Simulation summary

SrCaMoWO8 [I-4], (001) plane strained biaxially by +2%
functional: PBE
remark: doubtful
effective mass of electrons: 3.04 m_e

AuAlCl4 [C2/m]
functional: PBE+D3(BJ)
effective mass of electrons: 0.49 m_e

La2S2Te [I4/mmm], at a pressure of 2 GPa
functional: PBE+D3
effective mass of electrons: 0.40 m_e

Ag2TaNbO6 [R-3]
functional: PBEsol
effective mass of electrons: 0.45 m_e

BNT [P4/mmm]
functional: r2SCAN
remark: doubtful
effective mass of electrons: 0.73 m_e

α-Si3N4 [P31c], +2.4% uniaxial strain along [0001], other dimensions held
functional: LDA
effective mass of electrons: 0.75 m_e
measured: Si3N4 (amorphous): electron mass = 0.5 m_e (film, approximate value)

cubic perovskite yttrium monoaluminate
functional: r2SCAN+rVV10
effective mass of electrons: 0.46 m_e

Zn2NCl [P3m1]
functional: rSCAN
remark: doubtful: the gap is so narrow that the bands may be inverted
effective mass of electrons: 0.09 m_e

In5AlP3As3 [P3m1]
functional: PBEsol
effective mass of electrons: 0.03 m_e

Ba3Ti2SnO9 [Amm2], +2.4% uniaxial deformation along [001]
functional: PBE
effective mass of electrons: 2.73 m_e

Al3AsSb2 [P3m1], (10-10) plane strained biaxially by -1%
functional: PBE+D3
effective mass of electrons: 0.11 m_e

PbTe, sheet
functional: GLLB-SC
effective mass of electrons: 0.14 m_e

rubidium chloride [Fm-3m], in the unit cell of KCl
functional: PBE
effective mass of electrons: 0.40 m_e
measured: unstrained RbCl (Fm-3m): electron mass = 1.03 m_e (polaron mass, cyclotron resonance)

MgHgS2 [R3m]
functional: PBEsol
effective mass of electrons: 0.10 m_e

HfZrF8 [P2]
functional: PBE+D3(BJ)
remark: doubtful
effective mass of electrons: 5.03 m_e

GaZrTaO6 [P42nm], at a pressure of 7.5 GPa
functional: GLLB-SC
effective mass of electrons: 1.07 m_e

BaSrZrSnO6 [P42/m]
functional: PBEsol
effective mass of electrons: 0.49 m_e

Ga2Al2AsP3 [Fmm2], -1% uniaxial strain along [010]
functional: PBE
remark: doubtful
effective mass of electrons: 0.36 m_e

In2Ga2SSe3, free-standing 2D crystal, ε_biax = -0.75% in plane
functional: GLLB-SC
effective mass of electrons: 0.27 m_e

ZrGe3O8 [Immm]
functional: r2SCAN
effective mass of electrons: 0.29 m_e

Hf2TiO6 [I4/mmm], at a pressure of 4 GPa
functional: PBEsol
remark: doubtful
effective mass of electrons: 1.34 m_e

AlIn4GaTe3Se3, free-standing 2D crystal, ε_biax = +1.5% in plane
functional: PBEsol
effective mass of electrons: 0.14 m_e

In2GeSiO7 [Cm]
functional: LDA
effective mass of electrons: 0.29 m_e

MgZn2O3 [Imm2], at a pressure of 10 GPa
functional: r2SCAN
effective mass of electrons: 0.28 m_e